FeMnLa2O6 (space group Fm-3m) | DFT (PBEsol) (remark: doubtful) | density of states within about 0.2 eV of the Fermi level: 0.255 states/eV per atom | spin polarisation near the Fermi level: -97.27 %
AlHgO2 (space group R-3m) | DFT (PBEsol) | density of states within about 0.2 eV of the Fermi level: 0.378 states/eV per atom | mean Fermi velocity: 3.620 10⁵ m/s
S (space group R-3m) | DFT-LDA | density of states within about 0.2 eV of the Fermi level: 0.441 states/eV per atom | mean Fermi velocity: 15.00 10⁵ m/s
Fe3PdNi2 (space group C2/m), +2% biaxial strain in the (001) plane | r2SCAN meta-GGA | density of states within about 0.2 eV of the Fermi level: 0.706 states/eV per atom | spin polarisation near the Fermi level: -62.95 % | largest spin moment on one atom: 3.053 μB
CoMo2S4 (space group C2/m), under biaxial strain of +1.5% in the (001) plane | GFN1-xTB (tight binding) | density of states within about 0.2 eV of the Fermi level: 0.827 states/eV per atom | energy relative to the unstrained cell: 3.718 meV/atom | mean in-plane stress, positive in tension: 1.913 GPa
Ru2PtNi (space group P3m1) | r2SCAN meta-GGA (remark: doubtful: the k-mesh, or the interpolation on it, may be too coarse) | density of states within about 0.2 eV of the Fermi level: 1.204 states/eV per atom
Mo2TaSc (space group P2/m), under biaxial strain of +1% in the (001) plane | DFT (PBE) | density of states within about 0.2 eV of the Fermi level: 0.997 states/eV per atom | mean Fermi velocity: 4.044 10⁵ m/s | energy relative to the unstrained cell: 2.688 meV/atom | mean in-plane stress, positive in tension: 2.490 GPa
Cu2Re2PAs (space group P4mm), on the lattice of Cu2Mn2PAs | DFT-LDA | density of states within about 0.2 eV of the Fermi level: 0.890 states/eV per atom | largest spin moment on one atom: 0.000 μB
NiCoFe6 (space group Amm2), +1% biaxial strain in (001), no Poisson relaxation | DFT (PBEsol) | density of states within about 0.2 eV of the Fermi level: 0.973 states/eV per atom | spin polarisation near the Fermi level: -41.19 % | largest spin moment on one atom: 2.536 μB | mean in-plane stress, positive in tension: 4.312 GPa
ScSe (space group P6_3mc) | PBE+D3(BJ) | density of states within about 0.2 eV of the Fermi level: 1.726 states/eV per atom | mean Fermi velocity: 1.400 10⁵ m/s | energy relative to the P-3m1 structure: 357.7 meV/atom
antiperovskite Mn3AlN (space group Pm-3m) | revPBE | density of states within about 0.2 eV of the Fermi level: 0.608 states/eV per atom | spin polarisation near the Fermi level: -25.42 % | largest spin moment on one atom: 0.916 μB
BaPt5 (space group P6/mmm), -1.5% biaxial strain in the (0001) plane, other dimensions held | r2SCAN meta-GGA | density of states within about 0.2 eV of the Fermi level: 0.545 states/eV per atom | mean in-plane stress, positive in tension: -5.431 GPa